First-principles data

With r2SCAN+rVV10, we obtain for hydridodimethylaluminium adsorbed on clean ruthenium (0001) surface (1.01 nm² supercell) a shortest distance from the molecule's Al to the surface's Ru of 2.47 Å, a shortest distance from the molecule's H to the surface's Ru of 1.71 Å, a max. Δd/d0 of the molecule's Al-H bonds on adsorption of 15 % and a sum of the Bader net atomic charges over the adsorbed molecule of 0.43 e.